Simulation summary

According to GGA-PBE, CdNbSb2 [P3m1] has a N(E) within ~0.2 eV of E_F of 0.934 states/eV per atom and an average electron speed at the Fermi level of 2.400 10⁵ m/s.